DFT results

At the r²SCAN level, CoTiB₃ [Cmcm] shows a cell volume per atom of 8.2 Å³ per atom.